First-principles data

| formula | symmetry | case | theory | remark | formation energy E_f [eV] |
|---|---|---|---|---|---|
| SrScCuSeTe2 | Cmcm | neutral Cu-on-Se antisite defect (Cu_Se), 36-atom cell, chemical potentials of the pure elements | r2SCAN | doubtful: it includes the strain energy of another functional's geometry | 4.30 |